DFT results

HSE03 predicts that Cu2ZnSnSe3S (Cm) (on the lattice of Cu2CdSnSe3S) has a theoretical band gap of 0.50 eV. When Cu2ZnSn(S0.25Se0.75)4 (alloy, kesterite, I-4) is measured, the optical gap is 1.1 eV (film, solar cell absorber, S/(S+Se) ratio by EDS, external quantum efficiency).
DFT (PBEsol) predicts that Cd₄SSeTe₂ (P3m1) has a shear modulus (Hill average) of 14.00 GPa, a Young's modulus (Hill average) of 38.18 GPa, an elastic constant C11 of 65.90 GPa, an elastic constant C12 of 39.02 GPa, an elastic constant C13 of 33.64 GPa and an elastic constant C33 of 76.15 GPa.
AM05 gives PtV₅ (Cmmm) a theoretical band gap of 0.00 eV.
MACE-MPA-0 (machine-learned potential) predicts that Al₆Si₅ (R3̄c) has a lowest optical phonon at the zone centre (negative if imaginary) of 65.35 cm⁻¹.
r2SCAN+SOC gives Cu2In (I4/mmm) (remark: doubtful) an energy relative to the Fd-3m structure of 61.13 meV/atom.
M11 predicts that AgBO₂ (Cc) has a theoretical band gap of 8.43 eV.
TASK predicts that InB₃N₄ (P4̄3m) has a theoretical band gap of 4.48 eV.
WC predicts that Zn₂BeSTe₂ (P6₃mc) (remark: doubtful: it includes the strain energy of another functional's geometry) has a formation energy of -0.50 eV/atom.